Au4In10Bi (#2), Bi_Au⁰ center (site 2 of 2), 30 atoms per supercell, pure elements as reference; PET-OMat-S (machine-learned potential); formation energy 1.28 eV